First-principles data

[RPBE+SOC] V3Ga in Cmmm, (010) surface, 6.2 Å film: vacuum work function = 4.40 eV
[RPBE] RuAl2 in I4/mmm, (100) surface, 9.4 Å film: vacuum work function = 3.94 eV
[DFT-PBEsol] AuCuFe2Bi2 in P-4m2, (001) surface, 15.2 Å film: vacuum work function = 3.80 eV
[DFT-PBE] TiAl3-type Pd3In in I4/mmm, tetragonal, (100) surface, d_slab = 6.1 Å: vacuum work function = 4.65 eV
[DFT-PBEsol] PtNiGeSi in Pmc21, orthorhombic, (010) surface, d_slab = 5.9 Å: vacuum work function = 4.80 eV
[DFT (LDA)] Ru2SnSeS2 in Pc, monoclinic, (010) surface, d_slab = 6.0 Å: vacuum work function = 4.62 eV
[DFT-PBE] AlCu, (11-20) film, about 10 Å thick: vacuum work function = 4.03 eV
[AM05] PtCrSb2, (10-10) film, ~7 Å thick: vacuum work function = 4.63 eV
[DFT-PBEsol] MnCoP in Pnma, (010) surface, 3.4 Å film: vacuum work function = 4.61 eV
[DFT-PBEsol] fluorite-type PtIn2, (111) surface, d_slab = 14.9 Å: vacuum work function = 4.03 eV
[PW91] TiNbGe2 in Cmmm, orthorhombic, (010) surface, d_slab = 7.0 Å: vacuum work function = 3.99 eV
[DFT-PBEsol] face-centered cubic Li, (001) surface, d_slab = 4.3 Å: vacuum work function = 3.35 eV; vs experiment: Li (Im-3m): work function 2.93 eV (polycrystal, field emission)